First-principles data

Within r2SCAN molecular dynamics, the recoil ejection of Si from the surface of Si(100)-(2×1), with one H on each dimer atom (kick along the outward normal to the Si atom, which has 4 Si-Si bonds to the surface and lies 2.61 Å below the highest atom, 1.18 nm² cell at 0 K, one trajectory after a recoil of 12.36 eV) is found to have a gain in potential energy (at 5.97 fs) of 1.55 eV, a gain in potential energy (at 12.64 fs) of 3.77 eV, a gain in potential energy (at 18.95 fs) of 4.28 eV, a gain in potential energy (at 27.7 fs) of 4.90 eV, a gain in potential energy (at 36.4 fs) of 5.97 eV and a gain in potential energy (at 46.03 fs) of 7.03 eV.

One impact of a neutral 8 eV He atom on bare W(100) (incident along the normal, on a line that passes 0.42 Å from W at the top and 1.76 Å from W 1.5 Å below the top, slab at 0 K, depths below the host's highest atom, negative above it) was studied in r2SCAN molecular dynamics (remark: one trajectory, not a mean), where its gain in potential energy (at 0.7 fs) equals 0.02 eV, its gain in potential energy (at 4 fs) equals 0.10 eV, its gain in potential energy (at 7.3 fs) equals 0.25 eV, its gain in potential energy (at 10.7 fs) equals 1.47 eV, its gain in potential energy (at 13.7 fs) equals 7.34 eV and its gain in potential energy (at 16.4 fs) equals 2.83 eV.